Simulation summary

* Ir2Rh in Immm, (001) surface, 4.0 Å film: hybrid DFT (HSE06) E_vac − E_F 4.61 eV
* CuIn in P6_3/mmc: DFT (r2SCAN) a 7.795 Å, c 4.224 Å
* MgScAu2 in P6_3/mmc, neutral vacancy on the magnesium sublattice, 32-atom cell: DFT (r2SCAN) electronic density of states near the Fermi level (within about 0.4 eV) 0.552 states/eV per atom
* Y3RhNi in P2_1/m, (010) slab, 5.9 Å film: DFT (LDA) E_vac − E_F 2.16 eV
* CeNiAl3Si in Cm: DFT (r2SCAN) heat of formation -0.53 eV atom⁻¹
* InGaS2 in P2_1/m, (010) slab, 9.2 Å film: vdW-DF3-opt1 calculated VBM–CBM gap 1.30 eV
* ScV2AlO6 in R3: DFT (r2SCAN) spin polarization around the Fermi energy 100 %
* zircon-type ZrSiO4, zirconium-site yttrium, 1 in 8: DFT (r2SCAN) a 6.663 Å, c 6.010 Å, mean dopant–neighbour distance over the 8 closest atoms 2.311 Å, relative change in volume per atom 1.560 %
* MnAl3, (100) film, about 9 Å thick, with Ga for the outermost Al: DFT (PBEsol) magnetization M 0.17 μB/atom
* Hg5SeTe4 in Cm, (010) surface, 6.8 Å film: PBEsol+D3 valence band maximum below the vacuum level 5.03 eV
* TaSn3SSe7 in Pm, sheet, 2 layers: rVV10 cleaving energy 0.39 J m-2
* bridgmanite (magnesium metasilicate) in Pnma, oxygen-site sulfur (4-fold site), 1 in 24: DFT (LDA) (remark: doubtful: it includes the strain energy of another functional's geometry) substitutional energy 6.72 eV